{"formula": "RuO(CH2CHCHCH2) adsorbed on Ru(10-11)", "xc": "optB88-vdW//rev-vdW-DF2", "remark": "the same calculation in rev-vdW-DF2 missed its lab check", "ΔEf [Ru(s), CH₄(g), H₂O(g), H₂(g) reference] [eV]": 2.47}
{"formula": "gas-phase ion-pair dissociation e⁻ + SiClBrI → SiClBr⁺ + I⁻ + e⁻", "xc": "r²SCAN-D4//ωB97X-D3(BJ)", "remark": "not checked against measurements", "0 K thermochemical limit for the reaction [eV]": 7.86}